Simulation summary

Compound	Space group	System	Theory	Remark	γ_surf [J m⁻²]
SrInAlGe2	P3m1	(11-20) surface, 6.5 Å film	HSE12s	doubtful: it includes the strain energy of another functional's geometry	0.73